Calculated properties

Calculations on Y3Pd7Au2 (P2/m) with r²SCAN+rVV10 yield a volume per atom of 17 Å^3/atom. Calculations on MgO<sub>6</sub>Rh<sub>2</sub>Ti (R3, No. 146) with r²SCAN+U, at 300 K with vibrations yield an atomic volume at 300 K with phonon contributions (r2SCAN+U) of 10.47 Å^3/atom. With r2SCAN, we obtain for the (100) surface of V3W (Pm-3n) a surface energy σ of 2.9 J/m2. With r2SCAN, we obtain for PtAu2Al6 (P-3m1) a magnetic moment of 0.0 Bohr magnetons per atom. With HSE06, we obtain for barium nickelate (Pnma, No. 62) a formation energy per atom of -1.8 eV/atom. Calculations on NbO<sub>4</sub>V (I4<sub>1</sub>md, No. 109) with r2SCAN yield a formation energy per atom of -2.8 eV/atom. Calculations on cadmium aluminate (Pnma, No. 62) with r2SCAN yield a magnetic moment of 0.0 Bohr magnetons per atom. With r2SCAN, we obtain for ClMoN (Pmmn, No. 59) a mass per unit volume of 4.65 g/cm^3, an energy relative to competing phases of 114 meV atom⁻¹, a cohesion energy of 4.62 eV/atom and a N(E<sub>F</sub>) of 0.22 per eV per atom. Calculations on CoCu (P-3m1, No. 164) with r2SCAN yield a B<sub>0</sub> of 187 GPa. With r²SCAN with spin-orbit coupling, by independent particles and with the shift to HSE06's gap, at 1550 nm, we obtain for Al<sub>2</sub>GaSi<sub>3</sub>Tc<sub>3</sub> (Pmmn, No. 59) (gap: HSE06, wavelength: 1550, thickness: 500) a refractive index at 1550 nm including spin-orbit coupling (for photon energies below the direct gap) of 4.05 and a birefringence Δn at 1550 nm for a photon energy below the direct gap with spin-orbit coupling included of 0.292. Calculations on AlV<sub>3</sub>Zr<sub>2</sub> (P6<sub>3</sub>/mmc, No. 194) with r2SCAN yield a calculated E<sub>gap</sub> of 0.0 eV. With Boltzmann equation in PET-MAD, on a structure that the potential relaxed and DFT didn't, we obtain for langasite-type Ga<sub>5</sub>HfLa<sub>3</sub>O<sub>14</sub> (temperature: 300) a mean LTC at 300 K (phonon Boltzmann equation, machine-learned force field) of 1.51 W m⁻¹ K⁻¹, a largest principal value of the lattice thermal conductivity tensor at 300 K (machine learning interatomic potential, phonon BTE) of 2.00 W m⁻¹ K⁻¹, a κ<sub>L</sub> along the lowest-κ direction at 300 K (MLIP, BTE) of 1.26 W m⁻¹ K⁻¹, a max/min LTC anisotropy at 300 K (MLIP-BTE) of 1.59, a directionally averaged lattice thermal conductivity κ<sub>L</sub> of the isotopically pure crystal at 300 K from the phonon BTE with an ML potential of 1.52 W m⁻¹ K⁻¹ and a mean relative phonon linewidth at 300 K (BTE, machine-learning potential) of 3.09 %.